{"compound": "Sr₂GaGe", "space_group": "#38", "method": "PBEsol with the coupling to phonons", "Sommerfeld coefficient γ [mJ/(mol K²)]": 4.71}
{"compound": "GeSiCl", "space_group": "P-3m1", "method": "r²SCAN+rVV10", "net moment [μB per atom]": 0.00}
{"compound": "CsZnP", "space_group": "#129", "method": "r²SCAN+rVV10", "net moment [μB per atom]": 0.00}
{"compound": "Hf₅Te₄", "space_group": "#87", "method": "r²SCAN+rVV10", "width of the hyperbolic range of photon energy [eV]": 0.00, "chroma C*": 7, "lightness L*": 72, "redness a*": 2, "yellowness b*": 7, "least plasma energy over polarisations [eV]": 2.72}